compound; system; theory; remark; harmonic vibrational frequency (intensity-weighted average) [cm-1]; harmonic wavenumber after deuteration (H → D) [cm-1]
α-cristobalite SiO2(101) with 4.9 single silanols per nm²; "band of the C-C stretch of CH bonded to two C and Hf (the higher in wavenumber of 2 such; 2 modes per cell) at the reacting site before the step O-Hf(C5H5)(NMe2)(OH)* + H2O → O-Hf(C5H5)(OH)2* + HNMe2 (earlier: HfCp(NMe2)3 binds at O-H and loses NMe2 as HNMe2, then H2O replaces the grafted group's NMe2 with OH, releasing HNMe2), 1.6 nm² cell"; r²SCAN+rVV10; such values missed their lab check in r2SCAN+rVV10; 1388; 1358